Simulation summary

Within r2SCAN, Sr4GaGe3 [Pmm2, #25] is found to have a stiffness matrix element C11 of 84.7 GPa, a stiffness matrix element C12 of 23.9 GPa, a stiffness matrix element C13 of 17.4 GPa, a stiffness matrix element C22 of 82.9 GPa, a stiffness matrix element C23 of 21.5 GPa and a stiffness matrix element C33 of 73.1 GPa.

Within r2SCAN+rVV10, OsHCl6 [P-1, #2] is found to have a net spin moment of 0.00 μ_B/atom.

Within r2SCAN+U, Ce3(BO3)2Cl3 [P63/m, #176] is found to have a valence band edge splitting ΔEv between spin channels of 2.16 eV and a spin splitting between the conduction band edges of 0.81 eV.

Ba4Te2SeS [P2/m, #10] was studied in r2SCAN+rVV10, where its average Bader volume per Ba atom equals 29.0 Å³, its average Bader volume per Te atom equals 53.6 Å³, its average Bader volume per Se atom equals 44.2 Å³ and its average Bader volume per S atom equals 40.6 Å³.

Within HSE06, Na3Cr2PuS6 [C2/m, #12] is found to have a calculated band gap Eg of 1.60 eV.

Within r2SCAN shifted to the HSE06 gap, K3Y2AcO6 [C2/m, #12] is found to have a refractive index at 31° from [001] at a wavelength of 589 nm of 1.78, a refractive index for 589 nm light polarised parallel to the b-axis of 1.86 and a principal refractive index at 589 nm (48° from a) of 1.87.

Within r2SCAN, Sc3Pd7 [C2/m, #12] is found to have an elastic shear modulus of 58.7 GPa, a modulus of elasticity in tension of 156 GPa, a Poisson's ratio of 0.33, a D_calc of 9.10 g/cm^3, a bulk modulus B of 150 GPa and an elastic anisotropy (universal index) of 0.60.

Nb2PdSn [Immm, #71] was studied in r2SCAN, where its average Bader volume per Nb atom equals 15.9 Å³, its average Bader volume per Pd atom equals 19.3 Å³ and its average Bader volume per Sn atom equals 19.4 Å³.